First-principles data

1. ordered Mg0.2Cd0.8Te in R3m, #160, cadmium self-interstitial (Cd_i), growth conditions most conducive to defect formation: r²SCAN+rVV10 with HSE06 band edges formation energy with Fermi level at valence band top (charge +2) -0.63 eV, formation energy with Fermi level at valence band top (charge 0) 2.27 eV
2. V2MnRu (100) surface in P4/mmm, #123, outermost layer half a plane of V, subsurface MnRu: DFT-r2SCAN surface energy 2.68 J/m2
3. YBO2Se in Cmc21, #36, neutral boron-site vacancy (V_B), B-rich growth conditions: DFT-r2SCAN formation energy 6.56 eV
4. Ti3O3N2 in Cmcm, #63, nitrogen self-interstitial (N_i): r²SCAN with HSE06 band edges (remark: further charges may be stable) emission width at 300 K (hole capture at charge -1) 0.57 eV
5. Si in Fd-3m, In migration by the interstitial mechanism, diamond-cubic, charge +1: DFT-r2SCAN migration barrier (in all three dimensions) 1.03 eV
6. LaSiBO5 in P31, Mg on La's site: DFT-HSE06 (remark: further charges may be stable) transition level above valence band (0/-1) 0.86 eV, transition level below conduction band (0/-1) 6.32 eV
7. SnMoF5 (110) surface in C2/c, #15, outermost layer Sn, subsurface 2 F, from the bulk band edges: DFT-HSE06 electron affinity 1.67 eV
8. La7GaBi2N2 (001) surface in I4/mmm, #139, outermost layer La, subsurface Bi: r²SCAN+rVV10 surface energy 0.53 J/m2
9. BaTaF7 in Pa-3, #205, yttrium atom occupying a barium lattice site (Y_Ba), 4b position, fractional coordinates 0.5, 0.5, 0.5: r²SCAN with HSE06 band edges (remark: further charges may be stable) unpaired electrons (charge +1) 0.00, unpaired electrons (charge 0) 1
10. Ti3SBr7 in P3m1, #156: r²SCAN+U+rVV10 site moments (Ti) 0.85 μB, site moments (S) -0.04 μB
11. triboron silicide (SiB3) in Imma, #74, antimony atom occupying a silicon lattice site (Sb_Si), 8i position, fractional coordinates 0.23, 0.25, 0.56: r²SCAN with HSE06 band edges (remark: further charges may be stable) transition level above valence band (+1/0) 2.13 eV, transition level below conduction band (+1/0) 0.05 eV
12. gallium monoarsenide (GaAs), carbon atom occupying an arsenic lattice site (C_As), growth conditions most conducive to defect formation: r²SCAN with HSE06 band edges formation energy with Fermi level in mid gap 1.49 eV
13. LuGG garnet, hydrogen at an interstitial site (H_i): r²SCAN with HSE06 band edges transition level above valence band (+1/-1) 4.30 eV, transition level below conduction band (+1/-1) 0.90 eV
14. Cs2In2(Te4O10)(TeO3)2 (11-1) surface in P-1, #2, outermost layer O, subsurface O (out of CsO2), CsO (out of CsO2) and Te: DFT-r2SCAN outer atoms move out from slab middle (O) 0.00 Å
15. LaRu4B4 in P42/n, #86, neutral ruthenium-site vacancy (V_Ru), Ru-rich growth conditions: DFT-r2SCAN formation energy 2.72 eV
16. zinc(II) sulfide (ZnS) in P3m1, #156, fluorine atom occupying a sulfur lattice site (F_S), 1a (0, 0, 0.34): DD-RSH-CAM transition level above valence band (+1/-1) 3.09 eV, transition level below conduction band (+1/-1) 1.01 eV